Calculated properties

Compound	Symmetry	Functional	E_f [eV/atom]
Bi2ZnTiO6	I4mm, tetragonal	r2SCAN+rVV10	-2.00
AgAlTeSe	I212121, orthorhombic	HSEsol	-0.59